rev-vdW-DF2 gives decomposition of adsorbed Al(C<sub>2</sub>H<sub>5</sub>)<sub>3</sub>Cl to adsorbed Al(C<sub>2</sub>H<sub>5</sub>)<sub>2</sub>Cl and adsorbed C<sub>2</sub>H<sub>5</sub> on Al/Ru-terminated RuAl(110) (remark: this method puts whole depositions too far uphill; a bond is so stretched that an adsorbate may be little more than its pieces) an energy change of the surface reaction, each species adsorbed on its own of -1.31 eV.
rev-vdW-DF2 gives the reaction SiH3Cl* → SiH2Cl* + H* on Si-terminated MnP-type RhSi(011) (axes b < a < c) precovered with 4.4 CH2CHCH2 per nm² (surface cell area 1.58 nm²) (remark: not checked against measurements; an adsorbed state may be short-lived; the layer rearranges into a higher form than its reference, and a lower one may exist) an energy change of the surface reaction, each species adsorbed on its own of -0.70 eV.
r2SCAN+rVV10//rev-vdW-DF2 predicts that the reaction N2H4* → 2 NH2* on Ru(0001) precovered with 1.9 (MeCp) per nm² (surface cell area 1.59 nm²) (remark: not checked against measurements) has an energy change of the surface reaction, each species adsorbed on its own of -2.04 eV.
optB88-vdW//rev-vdW-DF2 gives the ALD surface step Si<sub>2</sub>H<sub>6</sub>* + Cl* → SiH<sub>3</sub>SiH<sub>2</sub>* + HCl* on Mo(321) with 7.2 nm⁻² of preadsorbed Cl (surface cell area 1.11 nm²) (remark: not checked against measurements; the layer rearranges into a higher form than its reference, and a lower one may exist; an adsorbed state may be short-lived; it may split as it lands; an adsorbate has partly split) an energy change of the surface reaction, each species adsorbed on its own of 0.64 eV.
rev-vdW-DF2 predicts that the reaction Zr(CH3O)(MeCp)(CH3)* → Zr(MeCp)(CH3)* + CH3O* on Al-terminated D023-ZrAl3(110) (remark: this method puts whole depositions too far uphill) has an energy change of the surface reaction, each species adsorbed on its own of -0.27 eV.
RPBE//rev-vdW-DF2 gives the dissociation of adsorbed HCN into adsorbed CN and H on the Ni/Si-terminated NiSi(111) surface (remark: not checked against measurements) an energy change of the surface reaction, each species adsorbed on its own of 0.40 eV.
rev-vdW-DF2 gives the reaction Rh(CH3)(CO)2* + H* → Rh(CO)2* + CH4* on Rh(100) (remark: this method puts whole depositions too far uphill) an energy change of the surface reaction, each species adsorbed on its own of -0.07 eV.
HSE06-D3(BJ)//r2SCAN+rVV10 predicts that the etch step (*Ge)2GeBr2 + H2O(g) → (*Ge)GeBr2(OH) + *GeH (H2O breaking the Ge-Ge back bond; once the site has reacted with 1 Br2) on Ge(100)-(2×1), with one Br on each dimer atom (1.28 nm² cell) (remark: not checked against measurements; includes the strain of a crowded layer; one ligand starts as a bridge to another atom; other bonds change too) has an energy of the product state with respect to the non-interacting reactants of -0.33 eV.
optB88-vdW//rev-vdW-DF2 predicts that decomposition of adsorbed SiH<sub>2</sub>N(CH<sub>3</sub>)<sub>2</sub> to adsorbed N(CH<sub>3</sub>)<sub>2</sub> and adsorbed SiH<sub>2</sub> on Co/Si-terminated CoSi<sub>2</sub>(110) (remark: not checked against measurements) has an energy change of the surface reaction, each species adsorbed on its own of -0.11 eV.
HSE06-D3(BJ)//r2SCAN+rVV10 gives the etch step (*Si)GeH2Cl + H(g) → *Si• + GeH3Cl(g) (H• breaking the last Ge-Si back bond, from the Ge side) on Si(111):H (1 H per top Si) (1.15 nm² surface cell) (remark: not checked against measurements) a reaction energy from separated reactants to separated products of -0.56 eV, an E(adsorbed products) − E(separated reactants) of -0.93 eV and a desorption energy of the gas-phase product of 0.37 eV.
RPBE//rev-vdW-DF2 gives the reaction Al(C2H5)2(dmap)* → Al(C2H5)2* + dmap* on Al/Cu-terminated η2-CuAl(001) (axes b < c < a) (dmap: 1-dimethylamino-2-propoxide) (remark: this method puts whole depositions too far uphill) an energy change of the surface reaction, each species adsorbed on its own of 0.14 eV.
RPBE//r2SCAN+rVV10 predicts that the reaction O-Zr(NEtMe)3* → O-Zr(NEtMe)(NMeCHMe)* + HNEtMe (hydrogen transfer between ligands; following O-H* + Zr(NEtMe)4 → O-Zr(NEtMe)3* + HNEtMe; the grafted Zr is bonded to one O and one OH of the surface) on α-cristobalite SiO<sub>2</sub>(101) with a single-silanol density of 4.9 nm⁻² (1.63 nm² supercell) (remark: not checked against measurements; other bonds change too) has a ΔE<sub>rxn</sub> (to separated products) of 0.74 eV, a surface reaction energy before desorption of the gaseous product of 0.68 eV and a desorption energy of the gas-phase product of 0.06 eV.
r2SCAN+rVV10 predicts that the reaction Zn-O + NH3 → Zn-NH2 + H-O of one molecule with one Zn-O bond in vitreous InGaZnO<sub>4</sub> (3 typical bonds, averaged) (remark: this method missed its lab check on reaction energies; a learned potential made the glass; the search is unsure in glasses with a metal; at some sites the attacked bond doesn't fully break) has a ΔE<sub>rxn</sub> (vs. free molecule + empty glass, negative = favourable) of 1.38 eV.
RPBE//rev-vdW-DF2 gives the reaction Pt(MeCp)* → Pt(cyclo[C(CH2)CHCHCHCH])* + H* on Pt(111) (remark: this method puts whole depositions too far uphill; an adsorbate's ring lies on the surface, and has nearly left its metal) an energy change of the surface reaction, each species adsorbed on its own of 0.84 eV.
rev-vdW-DF2 gives the reaction MoF<sub>5</sub>* + SiCl<sub>3</sub>* → MoF<sub>4</sub>* + SiCl<sub>3</sub>F* on the Si-terminated Mo<sub>5</sub>Si<sub>3</sub>(110) surface (remark: this method puts whole depositions too far uphill) an energy change of the surface reaction, each species adsorbed on its own of 0.53 eV.
r2SCAN+rVV10//rev-vdW-DF2 gives the reaction CH2N* → CH2* + N* on Al-terminated Ni2Al3(10-11) (remark: not checked against measurements) an energy change of the surface reaction, each species adsorbed on its own of -1.33 eV.